DFT results

With HSE06, we obtain for ordered Sc0.5Ga0.25Al0.25N (Cm) (remark: doubtful: it includes the strain energy of another functional's geometry) a mixing enthalpy with respect to C2/m Sc3AlN4 and C2/m Ga3AlN4 of 24.62 meV/atom.